{"compound": "Al3Cd2GaTe8", "space_group": "C2", "system": "constrained to the Mg2Al3GaTe8 lattice", "method": "PBEsol0", "calculated direct band gap [eV]": 3.002}
{"compound": "CdPb3S2Se2", "space_group": "R-3m", "method": "hybrid DFT (HSE06)", "calculated direct band gap [eV]": 1.110}